Calculated properties

Within HSE06 on r2SCAN geometries, an O atom (neighbours Ga at 1.80 Å (which has 4 O), Ga at 1.86 Å (5 O), In at 2.33 Å (6 O); 2.6 Å from the defect) at an O vacancy (charge 0; the missing O was bonded to 3 Ga; nearest metals Ga at 1.6 Å, Ga at 2.0 Å, Ga at 2.1 Å, In at 3.3 Å and Ga at 3.4 Å) in In-Ga-O in the amorphous phase (In:Ga at. ratio 1:2) (remark: such values missed their lab check; a learned potential made the glass; includes a lasting rearrangement of the glass) is found to have a nuclear quadrupole coupling constant C_Q of ¹⁷O of -7.09 MHz and an asymmetry ηQ of the quadrupole coupling tensor of 0.60.